Calculated properties

Mg5Ta3N8 [R-3m] was studied in r2SCAN, where its Ta 5d projected DOS at the Fermi level (states/eV per Ta atom) equals 0.55 and its N 2p projected DOS at the Fermi level (states/eV per N atom) equals 0.079.
Within r2SCAN, CrNi₁₄Ge [P4/mmm] is found to have a Cr 3d projected DOS at the Fermi level (states/eV per Cr atom) of 0.96, a Ni 3d projected DOS at the Fermi level (states/eV per Ni atom) of 1.05, a Ge 4s projected DOS at the Fermi level (states/eV per Ge atom) of 0.037 and a Ge 4p projected DOS at the Fermi level (states/eV per Ge atom) of 0.30.
Within r2SCAN, Ca₂AuSn₃ [Fmmm] is found to have a Ca 3d projected DOS at the Fermi level (states/eV per Ca atom) of 0.33, an Au 5d projected DOS at the Fermi level (states/eV per Au atom) of 0.060, a Sn 5s projected DOS at the Fermi level (states/eV per Sn atom) of 0.037 and a Sn 5p projected DOS at the Fermi level (states/eV per Sn atom) of 0.28.
Within r2SCAN, Au₂ZnBi [P2₁/m] is found to have an Au 5d projected DOS at the Fermi level (states/eV per Au atom) of 0.071, a Zn 3d projected DOS at the Fermi level (states/eV per Zn atom) of 0.006, a Bi 6s projected DOS at the Fermi level (states/eV per Bi atom) of 0.020 and a Bi 6p projected DOS at the Fermi level (states/eV per Bi atom) of 0.51.
Within r2SCAN, CoRh3Ir4 [C2/m] is found to have a Co 3d projected DOS at the Fermi level (states/eV per Co atom) of 0.99, a Rh 4d projected DOS at the Fermi level (states/eV per Rh atom) of 0.99 and an Ir 5d projected DOS at the Fermi level (states/eV per Ir atom) of 0.92.
Within r2SCAN, FeCo [P4mm] is found to have a Fe 3d projected DOS at the Fermi level (states/eV per Fe atom) of 0.29 and a Co 3d projected DOS at the Fermi level (states/eV per Co atom) of 0.38.
V₂Pd₈As [Immm] was studied in r2SCAN, where its V 3d projected DOS at the Fermi level (states/eV per V atom) equals 1.61, its Pd 4d projected DOS at the Fermi level (states/eV per Pd atom) equals 0.29, its As 4s projected DOS at the Fermi level (states/eV per As atom) equals 0.039 and its As 4p projected DOS at the Fermi level (states/eV per As atom) equals 0.19.
Within r2SCAN, Ca3Au4Sb2 [C2/m] is found to have a Ca 3d projected DOS at the Fermi level (states/eV per Ca atom) of 0.17, an Au 5d projected DOS at the Fermi level (states/eV per Au atom) of 0.075, a Sb 5s projected DOS at the Fermi level (states/eV per Sb atom) of 0.013 and a Sb 5p projected DOS at the Fermi level (states/eV per Sb atom) of 0.36.
Within r2SCAN, MgIn₂GaSn₂ [Ibam] is found to have an In 5s projected DOS at the Fermi level (states/eV per In atom) of 0.13, an In 5p projected DOS at the Fermi level (states/eV per In atom) of 0.22, a Ga 4s projected DOS at the Fermi level (states/eV per Ga atom) of 0.17, a Ga 4p projected DOS at the Fermi level (states/eV per Ga atom) of 0.15, a Sn 5s projected DOS at the Fermi level (states/eV per Sn atom) of 0.037 and a Sn 5p projected DOS at the Fermi level (states/eV per Sn atom) of 0.34.
Sr2MgNbO6 [Fm-3m] was studied in r2SCAN, where its Sr 4d projected DOS at the Fermi level (states/eV per Sr atom) equals 0.032, its Nb 4d projected DOS at the Fermi level (states/eV per Nb atom) equals 0.007 and its O 2p projected DOS at the Fermi level (states/eV per O atom) equals 0.51.
ZrTi₆Pb₄ [R3̄m] was studied in r2SCAN, where its Zr 4d projected DOS at the Fermi level (states/eV per Zr atom) equals 0.48, its Ti 3d projected DOS at the Fermi level (states/eV per Ti atom) equals 0.82, its Pb 6s projected DOS at the Fermi level (states/eV per Pb atom) equals 0.007 and its Pb 6p projected DOS at the Fermi level (states/eV per Pb atom) equals 0.10.
Na₂Ca₂Ta₃O₁₀ [I4/mmm] was studied in r2SCAN, where its Ca 3d projected DOS at the Fermi level (states/eV per Ca atom) equals 0.036, its Ta 5d projected DOS at the Fermi level (states/eV per Ta atom) equals 0.38 and its O 2p projected DOS at the Fermi level (states/eV per O atom) equals 0.019.
Within r2SCAN, Sc2CrFe3 [P63/mmc] is found to have a Sc 3d projected DOS at the Fermi level (states/eV per Sc atom) of 0.58, a Cr 3d projected DOS at the Fermi level (states/eV per Cr atom) of 0.78 and a Fe 3d projected DOS at the Fermi level (states/eV per Fe atom) of 0.58.
Sr₂MnAlSe₅ [Cmc2₁] was studied in r2SCAN+rVV10, where its Sr 4d projected DOS at the Fermi level (states/eV per Sr atom) equals 0.090, its Mn 3d projected DOS at the Fermi level (states/eV per Mn atom) equals 0.72, its Al 3p projected DOS at the Fermi level (states/eV per Al atom) equals 0.028 and its Se 4p projected DOS at the Fermi level (states/eV per Se atom) equals 0.48.
LaFeGa₃ [Pm3̄m] was studied in r2SCAN, where its La 5d projected DOS at the Fermi level (states/eV per La atom) equals 0.42, its La 4f projected DOS at the Fermi level (states/eV per La atom) equals 0.066, its Fe 3d projected DOS at the Fermi level (states/eV per Fe atom) equals 0.62, its Ga 4s projected DOS at the Fermi level (states/eV per Ga atom) equals 0.012 and its Ga 4p projected DOS at the Fermi level (states/eV per Ga atom) equals 0.15.
Y₂ZnGa₅ [I4mm] was studied in r2SCAN, where its Y 4d projected DOS at the Fermi level (states/eV per Y atom) equals 0.45, its Zn 3d projected DOS at the Fermi level (states/eV per Zn atom) equals 0.009, its Ga 4s projected DOS at the Fermi level (states/eV per Ga atom) equals 0.048 and its Ga 4p projected DOS at the Fermi level (states/eV per Ga atom) equals 0.19.
Within r2SCAN, HfZr₂Pd₄As₄ [Pm] is found to have a Hf 5d projected DOS at the Fermi level (states/eV per Hf atom) of 0.19, a Zr 4d projected DOS at the Fermi level (states/eV per Zr atom) of 0.18, a Pd 4d projected DOS at the Fermi level (states/eV per Pd atom) of 0.062, an As 4s projected DOS at the Fermi level (states/eV per As atom) of 0.004 and an As 4p projected DOS at the Fermi level (states/eV per As atom) of 0.059.
CaCuAu4 [C2/m] was studied in r2SCAN, where its Ca 3d projected DOS at the Fermi level (states/eV per Ca atom) equals 0.25, its Cu 3d projected DOS at the Fermi level (states/eV per Cu atom) equals 0.11 and its Au 5d projected DOS at the Fermi level (states/eV per Au atom) equals 0.053.
SrAg₂In [P6₃/mmc] was studied in r2SCAN, where its Sr 4d projected DOS at the Fermi level (states/eV per Sr atom) equals 0.41, its Ag 4d projected DOS at the Fermi level (states/eV per Ag atom) equals 0.047, its In 5s projected DOS at the Fermi level (states/eV per In atom) equals 0.041 and its In 5p projected DOS at the Fermi level (states/eV per In atom) equals 0.83.
Within r2SCAN, ZrTiW [Imma] is found to have a Zr 4d projected DOS at the Fermi level (states/eV per Zr atom) of 1.32, a Ti 3d projected DOS at the Fermi level (states/eV per Ti atom) of 1.26 and a W 5d projected DOS at the Fermi level (states/eV per W atom) of 0.60.
Within r2SCAN, Y₆CuZn₅ [Immm] is found to have an Y 4d projected DOS at the Fermi level (states/eV per Y atom) of 1.17, a Cu 3d projected DOS at the Fermi level (states/eV per Cu atom) of 0.14 and a Zn 3d projected DOS at the Fermi level (states/eV per Zn atom) of 0.018.
Within r2SCAN, Zr₂Ir₃Al₉ [Cmcm] is found to have a Zr 4d projected DOS at the Fermi level (states/eV per Zr atom) of 0.41, an Ir 5d projected DOS at the Fermi level (states/eV per Ir atom) of 0.066 and an Al 3p projected DOS at the Fermi level (states/eV per Al atom) of 0.036.
Within r2SCAN, YSc₃Au₂ [Pmc2₁] is found to have an Y 4d projected DOS at the Fermi level (states/eV per Y atom) of 0.84, a Sc 3d projected DOS at the Fermi level (states/eV per Sc atom) of 0.68 and an Au 5d projected DOS at the Fermi level (states/eV per Au atom) of 0.052.
Within r2SCAN, PdPtGe₄ [Pnc2] is found to have a Pd 4d projected DOS at the Fermi level (states/eV per Pd atom) of 0.12, a Pt 5d projected DOS at the Fermi level (states/eV per Pt atom) of 0.14, a Ge 4s projected DOS at the Fermi level (states/eV per Ge atom) of 0.039 and a Ge 4p projected DOS at the Fermi level (states/eV per Ge atom) of 0.25.
Sc2In3 [Fdd2] was studied in r2SCAN, where its Sc 3d projected DOS at the Fermi level (states/eV per Sc atom) equals 1.16, its In 5s projected DOS at the Fermi level (states/eV per In atom) equals 0.037 and its In 5p projected DOS at the Fermi level (states/eV per In atom) equals 0.27.
Within r2SCAN, ordered Sr₀.₇₅Ca₀.₂₅Sn₄ [Imm2] is found to have a Sr 4d projected DOS at the Fermi level (states/eV per Sr atom) of 0.35, a Ca 3d projected DOS at the Fermi level (states/eV per Ca atom) of 0.33, a Sn 5s projected DOS at the Fermi level (states/eV per Sn atom) of 0.087 and a Sn 5p projected DOS at the Fermi level (states/eV per Sn atom) of 0.45.
Within r2SCAN+rVV10, BiNiTe [P3m1] is found to have a Bi 6s projected DOS at the Fermi level (states/eV per Bi atom) of 0.020, a Bi 6p projected DOS at the Fermi level (states/eV per Bi atom) of 0.34, a Ni 3d projected DOS at the Fermi level (states/eV per Ni atom) of 0.28, a Te 5s projected DOS at the Fermi level (states/eV per Te atom) of 0.018 and a Te 5p projected DOS at the Fermi level (states/eV per Te atom) of 0.43.
Within r2SCAN, La₅PtCu₂ [I4/mcm] is found to have a La 5d projected DOS at the Fermi level (states/eV per La atom) of 0.90, a La 4f projected DOS at the Fermi level (states/eV per La atom) of 0.093, a Pt 5d projected DOS at the Fermi level (states/eV per Pt atom) of 0.13 and a Cu 3d projected DOS at the Fermi level (states/eV per Cu atom) of 0.083.
Re₃As₇ [Im3̄m] was studied in r2SCAN, where its Re 5d projected DOS at the Fermi level (states/eV per Re atom) equals 1.10, its As 4s projected DOS at the Fermi level (states/eV per As atom) equals 0.15 and its As 4p projected DOS at the Fermi level (states/eV per As atom) equals 0.16.
Within r2SCAN, ScPtCu [Cmcm] is found to have a Sc 3d projected DOS at the Fermi level (states/eV per Sc atom) of 0.55, a Pt 5d projected DOS at the Fermi level (states/eV per Pt atom) of 0.11 and a Cu 3d projected DOS at the Fermi level (states/eV per Cu atom) of 0.093.
Ba₇Tl₃O₂ [Cmmm] was studied in r2SCAN, where its Ba 5d projected DOS at the Fermi level (states/eV per Ba atom) equals 0.41, its Tl 6s projected DOS at the Fermi level (states/eV per Tl atom) equals 0.015, its Tl 6p projected DOS at the Fermi level (states/eV per Tl atom) equals 1.00 and its O 2p projected DOS at the Fermi level (states/eV per O atom) equals 0.011.
MgVB₃ [Cmcm] was studied in r2SCAN, where its V 3d projected DOS at the Fermi level (states/eV per V atom) equals 0.54 and its B 2p projected DOS at the Fermi level (states/eV per B atom) equals 0.052.